Calculations on CsCeCo₂Cl₈ (R3̄) with HSE06 yield a maximum absolute site-projected moment within Co spheres of 2.57 μ_B and a maximum absolute site-projected moment within Ce spheres of 0.99 μ_B.
Calculations on Cs2Mn3CrF12 (R-3m) with HSE06 yield a maximum absolute site-projected moment within Mn spheres of 3.96 μ_B and a maximum absolute site-projected moment within Cr spheres of 2.46 μ_B.
Calculations on Ca2VO4 (Pbam) with HSE06 yield a maximum absolute site-projected moment within V spheres of 0.80 μ_B.
With HSE06, we obtain for Cs₂KFeF₆ double perovskite a maximum absolute site-projected moment within Fe spheres of 4.13 μ_B.
With HSE06, we obtain for MoO(HSO₄)(SO₄) (P2₁/c) a maximum absolute site-projected moment within Mo spheres of 0.41 μ_B.
With HSE06, we obtain for MgV2O2F6 (P1) a maximum absolute site-projected moment within V spheres of 0.76 μ_B and a maximum absolute site-projected moment within O spheres of 0.10 μ_B.
With HSE06, we obtain for C₁₈H₁₂CuN₆S₄ (P1̄) a maximum absolute site-projected moment within Cu spheres of 0.47 μ_B.
Calculations on NiMn₂V₃(PO₄)₆ (R3) with HSE06 yield a maximum absolute site-projected moment within Mn spheres of 4.36 μ_B, a maximum absolute site-projected moment within Ni spheres of 1.73 μ_B and a maximum absolute site-projected moment within V spheres of 0.82 μ_B.
With HSE06, we obtain for CdFeCl₄ (I4̄) a maximum absolute site-projected moment within Fe spheres of 3.51 μ_B.
Calculations on Cs₂KCrCl₆ (Fm3̄m) with HSE06 yield a maximum absolute site-projected moment within Cr spheres of 2.76 μ_B.
With HSE06, we obtain for Ca5Sn3F (I4/mcm) a maximum absolute site-projected moment within Sn spheres of 0.12 μ_B.
With HSE06, we obtain for ordered Cs₀.₅Na₀.₅HgF₄ (P1̄) a maximum absolute site-projected moment within Hg spheres of 0.35 μ_B and a maximum absolute site-projected moment within F spheres of 0.18 μ_B.
Calculations on Cr₁₄MoO₂₄ (P1̄) with HSE06 yield a maximum absolute site-projected moment within Cr spheres of 2.45 μ_B.
With HSE06, we obtain for Ag2(BF4)F2 (Pmc21) a maximum absolute site-projected moment within Ag spheres of 0.36 μ_B and a maximum absolute site-projected moment within F spheres of 0.14 μ_B.
Calculations on RbKCuBr₄ (P2₁/m) with HSE06 yield a maximum absolute site-projected moment within Cu spheres of 0.56 μ_B and a maximum absolute site-projected moment within Br spheres of 0.10 μ_B.
With HSE06, we obtain for Bi₂NiF₈ (C2/m) a maximum absolute site-projected moment within Ni spheres of 1.77 μ_B.